Calculated properties

Within GGA-PBE, tetragonal SnZnSe2 (space group P4/mmm, no. 123) is found to have a mean density of states in a window of roughly ±0.2 eV centred on E_F of 0.483 states/eV per atom and an average electron speed at the Fermi level of 5.563 10⁵ m/s.
Within PBE+U, monoclinic Rb3VO3 (space group P2_1/c, no. 14) is found to have a maximum local spin moment of 1.790 μ_B.
VTaNb2N4 (space group P-6m2) (P-6m2 order with 9% unlike pairs) was studied in WC (remark: doubtful: it includes the strain energy of another functional's geometry), where its enthalpy of formation equals -1.31 eV per atom.
monoclinic ZrWO4 (space group Pc, no. 7) was studied in PET-OMat-S (machine-learned potential), where its G_VRH equals 94.41 GPa, its VRH Young's modulus equals 246.9 GPa, its polycrystalline Poisson's ratio ν (Hill average) equals 0.308, its longitudinal sound speed in the polycrystalline material equals 6.548 km/s, its polycrystalline shear wave velocity equals 3.451 km/s and its θ_D from elastic constants equals 504.0 K.
Within HSE, tetragonal Li3AsO4 (space group I4/mmm, no. 139) is found to have a calculated lowest direct band-gap energy E_dir of 3.724 eV.
rhombohedral TiCu (space group R-3m, no. 166) was studied in EAM (force field) (remark: doubtful: it relaxed to a cell whose proportions differ from the given one's by over 8%; without LO-TO splitting), where its top zone-centre optical mode equals 283 cm^-1.
Within rev-vdW-DF2, monoclinic HfPtPd2Ge2 (space group P2/m, no. 10) ([100], [010] shear strain component = +2.4%) is found to have a mean density of states in a window of roughly ±0.4 eV centred on E_F of 0.558 states/eV per atom.
C15 CaIr2 (space group Fd-3m, no. 227) was studied in vdW-DF2, where its polycrystalline Poisson's ratio ν (Hill average) equals 0.342, its longitudinal sound speed in the polycrystalline material equals 4.038 km/s, its polycrystalline shear wave velocity equals 1.978 km/s and its θ_D from elastic constants equals 245.0 K.
Within WC, orthorhombic RhCu (space group Cmmm, no. 65) (at 6 GPa) is found to have a calculated E_gap of 0.00 eV.
Within GGA-PBEsol, Al4Sb3P (space group P-43m) is found to have an enthalpy of formation of -0.18 eV per atom.
trigonal Na2LiF3 (space group P-3m1, no. 164) (biaxially strained by +2% in the (0001) plane, cell otherwise fixed) was studied in HSE06@PBE, where its calculated E_gap equals 8.52 eV.
In the lab, CuScO2 (phase not stated) shows a band gap of 3.5 eV. 2H-CuScO2 (space group P6_3/mmc, no. 194) was studied in r²SCANh, where its calculated E_gap equals 3.40 eV.
A nanosheet of SnCdTe2 was studied in rSCAN, where its hole effective mass (harmonic mean over directions) equals 0.772 m₀.
tetragonal TiWCo2 (space group P4/mmm, no. 123) (same cell size and shape as TiWRu2) was studied in GGA-PBEsol, where its net magnetic moment μ equals 0.25 μ_B/atom.
Within GGA-PBE, a nanosheet of VSeTe is found to have a mean nearest-neighbor separation of 2.574 angstrom, an out-of-plane distance between the outermost atoms of 3.532 angstrom, a lattice parameter a of 3.471 angstrom, a cell parameter along the b axis of 6.001 angstrom and a mean bond length between the V site and its 6 nearest neighbours of 2.614 angstrom.
trigonal Si3C2Ge (space group P3m1, no. 156) was studied in GFN1-xTB (tight binding), where its atomic volume equals 15.3 Å3/atom.
Mo4S3 (space group R-3m) (on the lattice of Mo4Se3) was studied in PBE+D3(BJ), where its calculated E_gap equals 0.00 eV.
Within GGA-PBE, InSb-IV (space group Cmcm, no. 63) (under uniaxial strain of +0.8% in the [001] direction) is found to have a mean density of states in a window of roughly ±0.4 eV centred on E_F of 0.371 states/eV per atom.
In the lab, WO3 (P21/c) shows a band gap of 2.7 eV. WO3 (space group Pm-3m) was studied in HSE06@PBE, where its calculated E_gap equals 2.18 eV.
Within PBE+D3(BJ), trigonal Mo2S3Te (space group P3m1, no. 156) (remark: without LO-TO splitting) is found to have a top zone-centre optical mode of 451 cm^-1.
Within PBE0@PBE, tetragonal CaCdHg6S8 (space group P-42m, no. 111) is found to have a calculated lowest direct band-gap energy E_dir of 1.665 eV.
thortveitite-type Cd2V2O7 (biaxially strained by -3.6% in the (001) plane, cell otherwise fixed) was studied in GGA-PBEsol (remark: doubtful), where its electron effective mass equals 1.54 m₀.
tetragonal Zn2STe (space group P-4m2, no. 115) (under biaxial strain of -3% in the (001) plane) was studied in Stillinger-Weber (force field), where its atomic volume equals 23.8 Å3/atom.
Within rev-vdW-DF2, Sn2Zr2SSe7 (space group P3m1) is found to have a hole effective mass (harmonic mean over directions) of 0.282 m₀.